Calculated properties

1. bare Pt(111) slab, one impact of a neutral 14.3 eV Xe atom, incident at 45° from the normal, on a line that passes 1.40 Å from Pt at the top and 1.12 Å from Pt at the top, slab at 0 K: PBEsol molecular dynamics (remark: not checked against measurements; one trajectory, not a mean) deepest penetration of the xenon projectile beneath the uppermost slab atom (negative if it stays above that atom) -1.49 angstrom, greatest recoil energy of any of the slab's atoms 3.09 eV